Calculated properties

* hydroxylated α-Al₂O₃(0001) substrate with 5.1 × 10¹⁴ terminal and 5.1 × 10¹⁴ bridging OH groups per cm², surface Al atom (bonded to 4 O; 1.7 Å below the surface's top heavy atom; one of 7 alike): PBEsol ΔSCF on r²SCAN+rVV10 geometries Al 2p3/2 binding energy shift relative to the substrate peak -0.25 eV